r2SCAN gives tetragonal Sc-Zr-Ni compound Sc₄ZrNi₅ (space group P4/mmm, tetragonal) an ε″ (interband, 3 eV) of 12 and an ε″ (interband, 5 eV) of 11.

r2SCAN gives rhombohedral Sr-Y-Pt compound Sr₃YPt₈ (space group R3m, rhombohedral) an ε″ (interband, 3 eV) of 10 and an ε″ (interband, 5 eV) of 5.6.

r2SCAN gives monoclinic Ca-Ni-Al compound Ca₃Ni₄Al₇ (space group C2/m, monoclinic) an ε″ (interband, 0.5 eV) of 86, an ε″ (interband, 0.75 eV) of 62, an ε″ (interband, 1 eV) of 48, an ε″ (interband, 1.25 eV) of 31, an ε″ (interband, 1.5 eV) of 24 and an ε″ (interband, 2 eV) of 18.

r2SCAN predicts that hexagonal Sc-Rh-In compound Sc₃Rh₂In₃ (space group P-62m, hexagonal) has an ε″ (interband, 0.5 eV) of 103, an ε″ (interband, 0.75 eV) of 67, an ε″ (interband, 1 eV) of 39, an ε″ (interband, 1.25 eV) of 28, an ε″ (interband, 1.5 eV) of 20 and an ε″ (interband, 2 eV) of 14.

r2SCAN predicts that tetragonal Zr₅TaGe₄ (zirconium tantalum germanide) (space group P4/m, tetragonal) has an ε″ (interband, 0.5 eV) of 44, an ε″ (interband, 0.75 eV) of 30, an ε″ (interband, 1 eV) of 26, an ε″ (interband, 1.25 eV) of 23, an ε″ (interband, 1.5 eV) of 21 and an ε″ (interband, 2 eV) of 17.

r2SCAN gives trigonal Sc-Zr-Al compound ScZr₃Al₈ (space group P3m1, trigonal) an ε″ (interband, 3 eV) of 19 and an ε″ (interband, 5 eV) of 11.

r2SCAN predicts that cubic Nb-Ru-Rh-Ga compound NbRuRhGa (space group F-43m, cubic) has an ε″ (interband, 3 eV) of 41 and an ε″ (interband, 5 eV) of 13.

r2SCAN predicts that MgZn3 (space group R-3m) has an ε″ (interband, 3 eV) of 12 and an ε″ (interband, 5 eV) of 2.1.

r2SCAN predicts that Zr2Ni4AlSb (space group P-3m1) has an ε″ (interband, 3 eV) of 17 and an ε″ (interband, 5 eV) of 11.

r2SCAN predicts that orthorhombic Ba-Ag-Zn compound BaAgZn₂ (space group Cmcm, orthorhombic) has an ε″ (interband, 3 eV) of 9.7 and an ε″ (interband, 5 eV) of 2.3.

r2SCAN predicts that TiRuGa (space group I4mm) has an ε″ (interband, 0.5 eV) of 28, an ε″ (interband, 0.75 eV) of 28, an ε″ (interband, 1 eV) of 17, an ε″ (interband, 1.25 eV) of 15, an ε″ (interband, 1.5 eV) of 21 and an ε″ (interband, 2 eV) of 19.

r2SCAN gives cubic La-Ni-Al compound La₄NiAl₁₂ (space group Im-3m, cubic) an ε″ (interband, 0.5 eV) of 73, an ε″ (interband, 0.75 eV) of 63, an ε″ (interband, 1 eV) of 37, an ε″ (interband, 1.25 eV) of 33, an ε″ (interband, 1.5 eV) of 33 and an ε″ (interband, 2 eV) of 28.

r2SCAN predicts that SrAlSn3 (space group C2/m) has an ε″ (interband, 3 eV) of 16 and an ε″ (interband, 5 eV) of 4.5.

r2SCAN gives tetragonal V-Fe-Ru compound V₅FeRu₄ (space group P4/mmm, tetragonal) an ε″ (interband, 3 eV) of 32 and an ε″ (interband, 5 eV) of 12.

r2SCAN gives CoNi8 (space group I4/mmm) an ε″ (interband, 3 eV) of 11 and an ε″ (interband, 5 eV) of 3.6.

r2SCAN predicts that Sc3Ir5B2 (space group P4/mbm) has an ε″ (interband, 0.5 eV) of 11, an ε″ (interband, 0.75 eV) of 13, an ε″ (interband, 1 eV) of 22, an ε″ (interband, 1.25 eV) of 42, an ε″ (interband, 1.5 eV) of 37 and an ε″ (interband, 2 eV) of 25.

r2SCAN predicts that La3MgPd2 (space group P4/mmm) has an ε″ (interband, 3 eV) of 8.8 and an ε″ (interband, 5 eV) of 8.0.

r2SCAN gives YFe2B2 (space group I4/mmm) an ε″ (interband, 0.5 eV) of 33, an ε″ (interband, 0.75 eV) of 31, an ε″ (interband, 1 eV) of 29, an ε″ (interband, 1.25 eV) of 27, an ε″ (interband, 1.5 eV) of 21 and an ε″ (interband, 2 eV) of 16.

r2SCAN predicts that orthorhombic Zr-Rh-Al compound ZrRh₆Al₅ (space group Cmmm, orthorhombic) has an ε″ (interband, 0.5 eV) of 38, an ε″ (interband, 0.75 eV) of 29, an ε″ (interband, 1 eV) of 26, an ε″ (interband, 1.25 eV) of 23, an ε″ (interband, 1.5 eV) of 18 and an ε″ (interband, 2 eV) of 16.

r2SCAN gives cubic Zr-Rh-Zn-Al compound ZrRhZnAl (space group F-43m, cubic) an ε″ (interband, 0.5 eV) of 0.13, an ε″ (interband, 0.75 eV) of 0.10, an ε″ (interband, 1 eV) of 20, an ε″ (interband, 1.25 eV) of 36, an ε″ (interband, 1.5 eV) of 47 and an ε″ (interband, 2 eV) of 16.

r2SCAN gives cubic MgNi₃B (magnesium nickel boride) (space group Pm-3m, cubic) an ε″ (interband, 3 eV) of 11 and an ε″ (interband, 5 eV) of 4.4.

r2SCAN predicts that ScPdAuAl (space group F-43m) has an ε″ (interband, 0.5 eV) of 75, an ε″ (interband, 0.75 eV) of 39, an ε″ (interband, 1 eV) of 37, an ε″ (interband, 1.25 eV) of 26, an ε″ (interband, 1.5 eV) of 13 and an ε″ (interband, 2 eV) of 5.5.

r2SCAN predicts that monoclinic La-Mg-Ni-In compound La₂Mg₃Ni₂In (space group Cm, monoclinic) has an ε″ (interband, 3 eV) of 12 and an ε″ (interband, 5 eV) of 4.9.

r2SCAN predicts that hexagonal Cu-Zn compound CuZn₁₅ (space group P-6m2, hexagonal) has an ε″ (interband, 0.5 eV) of 44, an ε″ (interband, 0.75 eV) of 21, an ε″ (interband, 1 eV) of 22, an ε″ (interband, 1.25 eV) of 25, an ε″ (interband, 1.5 eV) of 57 and an ε″ (interband, 2 eV) of 52.